First-principles data

PBEsol+DMFT run on BaCo6As4 (I4/mmm) finished: largest lasting moment of a d shell in the paramagnet = 0.126 μB, largest instantaneous moment of a d shell = 1.416 μB, mass enhancement of the quasiparticles = 1.381
PBEsol+DMFT run on Co4ZnGa3 (P4/mmm), (110) facet, 4.0 Å film finished: largest lasting moment of a d shell in the paramagnet = 0.830 μB, largest instantaneous moment of a d shell = 1.542 μB, mass enhancement of the quasiparticles = 2.406
PBEsol+DMFT run on WCo4Al (P-3m1) finished: largest lasting moment of a d shell in the paramagnet = 0.541 μB, largest instantaneous moment of a d shell = 1.517 μB, mass enhancement of the quasiparticles = 1.591
PBEsol+DMFT run on ε-dititanium nitride (P42/mnm) finished: largest lasting moment of a d shell in the paramagnet = 0.052 μB, largest instantaneous moment of a d shell = 1.562 μB
PBEsol+DMFT run on FeMn2S4 (Cm) finished: largest lasting moment of a d shell in the paramagnet = 3.837 μB, largest instantaneous moment of a d shell = 3.970 μB
PBEsol+DMFT run on Co3Ni (Pmmn) finished: largest lasting moment of a d shell in the paramagnet = 0.896 μB, largest instantaneous moment of a d shell = 1.646 μB, mass enhancement of the quasiparticles = 2.380
PBEsol+DMFT run on ZrFeCo4 (F-43m), neutral Fe vacancy, 24-atom cell finished: largest lasting moment of a d shell in the paramagnet = 2.683 μB, largest instantaneous moment of a d shell = 2.851 μB
PBEsol+DMFT run on TiHf2NbO8 (Pmm2), point defect Zr_Hf (site 2 of 2), 1 in 4 finished: largest lasting moment of a d shell in the paramagnet = 0.114 μB, largest instantaneous moment of a d shell = 1.429 μB